fluorinated m-HfO2(-111) (18.3 F/nm²), one impact of a neutral 25 eV Ar atom, incident at 30° from the normal, on a line that passes 1.72 Å from F 1.0 Å above the top and 1.09 Å from Hf 0.5 Å below the top, slab at 0 K; r2SCAN molecular dynamics (remark: one trajectory, not a mean); largest recoil energy imparted to any one fluorine atom of the target: 6.85 eV
amorphous ternary oxide containing gallium and zinc in a mole ratio of 1 to 5, Zn atom (bonded to 4 O; 3.09 Å from the defect) at interstitial H (charge -1; as a hydroxyl; nearest metals Zn at 2.3 Å, Zn at 2.4 Å, Zn at 2.6 Å, Ga at 2.6 Å and Zn at 2.6 Å); r2SCAN (remark: such values missed their lab check; a learned potential made the glass; metals trap two of the electrons, and in HSE06 such forms are almost never as stable as charge +1; includes a lasting rearrangement of the glass; the sign means little, as η is near 1); C_Q (e²qQ/h) of ⁶⁷Zn: 12.9 MHz; EFG tensor asymmetry: 0.96
wurtzite ZnO (No. 186), V_O–S_O, charge +1, spin 1/2, about Cs symmetry, nucleus: Zn with 2 O at 1.93 Å and 1 S at 2.24 Å, with the most spin; HSE06 (remark: this charge is never the stable one; the isotropic part lacks core polarization); smallest-magnitude principal value of the ⁶⁷Zn hyperfine tensor: 90.9 MHz; middle ⁶⁷Zn A-tensor principal value (ordered by magnitude): 91.2 MHz; largest-magnitude principal value of the ⁶⁷Zn hyperfine tensor: 116 MHz
hydrogen interstitial in a-Ga2O3, 180-atom sample no. 4; DD-PBE0 + transition-state theory with r2SCAN prefactors (remark: a learned potential made the glass; the activation energy is too high, to judge by measurements); log₁₀(D / cm² s⁻¹) at 100 °C for E_F = E_CBM, including trapping at q = -1: -34.0; log₁₀(D / cm² s⁻¹) at 200 °C for E_F = E_CBM, including trapping at q = -1: -27.0; log₁₀(D / cm² s⁻¹) at 300 °C for E_F = E_CBM, including trapping at q = -1: -22.5
a 6-atom Pd cluster on θ-TaN(0001), with a full layer of NH in the places of the next N, lowest heaped or upright form; PBEsol (remark: an idealized termination); minimum intra-cluster Pd-Pd bond length: 2.55 angstrom; closest contact with a surface H atom: 2.02 angstrom; sum of the Bader charges of the cluster atoms: 0.10 e; net spin magnetisation of the cluster by Hirshfeld partitioning: 0.0 μ_B; adhesion energy from a single-point free-cluster reference at the supported geometry (positive if bound): 2.50 eV
bixbyite In2O3 (No. 206), Mo_In–Al_In, charge +1, spin 1, on the In site with 6 O at a mean 2.18 Å and the In site with 6 O at a mean 2.19 Å, about C1 symmetry, nucleus: In with 6 O at 2.12 to 2.26 Å, 3.3 Å from the atom with the most spin; HSE06 (remark: the isotropic part lacks core polarization); ¹¹⁵In isotropic hyperfine constant: 112 MHz; anisotropic ¹¹⁵In hyperfine interaction constant b (A∥ = a + 2b): 1.76 MHz
La2O3 (0001) facet (hexagonal phase, hydroxylated with OH, rearranged) with Br in place of OH at an areal density of 7.5 nm⁻², 1.20 nm² cell; r2SCAN+rVV10 (remark: a rebuilt layer, which a real surface needn't reach); no. of broken back bonds (whole cell): 14
low-density a-InGaZnO4 (ρ = 5.53 g/cm³), O atom (neighbours Zn at 1.95 Å (which has 4 O), In at 2.17 Å (3 O), In at 2.19 Å (5 O), In at 2.25 Å (5 O); 2.82 Å from the defect) at an O vacancy holding one H (charge 0; as H on metal; the missing O was bonded to 4 In; nearest metals In at 2.2 Å, In at 2.3 Å, In at 2.6 Å, In at 2.7 Å and Ga at 3.6 Å); HSE06 on r2SCAN geometries (remark: not checked against measurements; a learned potential made the glass; this form is never the stable one in HSE06); A_iso(¹⁷O): -96.0 MHz; principal ¹⁷O hyperfine coupling constant of smallest magnitude: -77.0 MHz; intermediate-magnitude principal value of the ¹⁷O hyperfine tensor: -77.0 MHz; principal value of A(¹⁷O) with the largest magnitude: -133 MHz